DFT-PBEsol gives a neutral N vacancy in HfN (P63/mmc, hexagonal) (nitrogen-rich, 36 atoms/cell) a defect formation energy of 3.8 eV.
rev-vdW-DF2 gives a neutral Bi vacancy (site 2 of 2) in GeBi4Te7 (P-3m1) (36-atom cell, from the pure elements) (remark: doubtful) a defect formation energy of 2.6 eV.
DFT-PBE gives neutral H at an interstitial site in PbSnSSe (R3m, rhombohedral) (28-atom cell, chemical potentials of the pure elements) (remark: doubtful) a defect formation energy of 0.9 eV.
DFT-r2SCAN predicts that neutral antisite Ge on the Sn sublattice in SnGeO4 (Pnc2, orthorhombic) (24-atom cell, chemical potentials of the pure elements) (remark: doubtful) has a defect formation energy of 0.4 eV.
PET-OMat-S (machine-learned potential) gives a neutral Co vacancy (next to 6 Co, 1 Ge and 6 Si) in Co4GeSi3 (R3, rhombohedral) (32-atom cell, chemical potentials of the pure elements) a defect formation energy of 1.4 eV.
DFT-PBE gives a neutral B vacancy in Ni2B (I4/mcm, tetragonal) (boron-rich, 24 atoms/cell) (remark: doubtful: it includes the strain energy of another functional's geometry) a defect formation energy of 1.0 eV.
DFT (LDA) predicts that a neutral Ga-on-In antisite (next to 4 As) in In2GaPAs2 (P3m1) (24-atom cell, from the pure elements) (remark: doubtful: it includes the strain energy of another functional's geometry) has a defect formation energy of 0.0 eV.
DFT-PBE gives neutral Cu at an interstitial site in GeSiN2O (Cm, monoclinic) (30-atom cell, chemical potentials of the pure elements) a defect formation energy of 3.0 eV.
optB88-vdW gives a neutral W vacancy (site 2 of 3) in W2S3Se (P-6m2, hexagonal) (36-atom cell, chemical potentials of the pure elements) (remark: doubtful: it includes the strain energy of another functional's geometry) a defect formation energy of 4.6 eV.
rev-vdW-DF2 gives a neutral Ti vacancy in TiTaCN (R3m, rhombohedral) (28-atom cell, chemical potentials of the pure elements) (remark: doubtful: it includes the strain energy of another functional's geometry) a defect formation energy of 4.2 eV.
TPSS gives a neutral S vacancy (site 2 of 2) in KS (P-62m, hexagonal) (sulfur-rich, 36 atoms/cell) (remark: doubtful: it includes the strain energy of another functional's geometry) a defect formation energy of 1.1 eV.
DFT-PBEsol predicts that a neutral Si vacancy (site 8 of 8) in GeSi2 (P3m1, trigonal) (germanium-rich, 48 atoms/cell) (remark: doubtful: it includes the strain energy of another functional's geometry) has a defect formation energy of 2.2 eV.